Simulation summary

Hf-site Ta paired with Hf-site Ca in monoclinic HfO2 (charge 0, spin 1/2, about C1 symmetry, nucleus: Hf with 7 O at 2.03 to 2.23 Å, 3.2 Å from the atom with the most spin) was studied in HSE06 hybrid DFT (remark: this charge is never the stable one; the isotropic part lacks core polarization), where its isotropic component of the ¹⁷⁷Hf hyperfine tensor equals -6.07 MHz and its dipolar ¹⁷⁷Hf hyperfine coupling constant T (A∥ = a_iso + 2T) equals -0.25 MHz.